Simulation summary

## zinc blende boron phosphide
derived from HSE06, and from the study of doping limits (r2SCAN+rVV10, against HSE06's band edges) results
energy difference between the n-type and p-type doping limits: 3.91 eV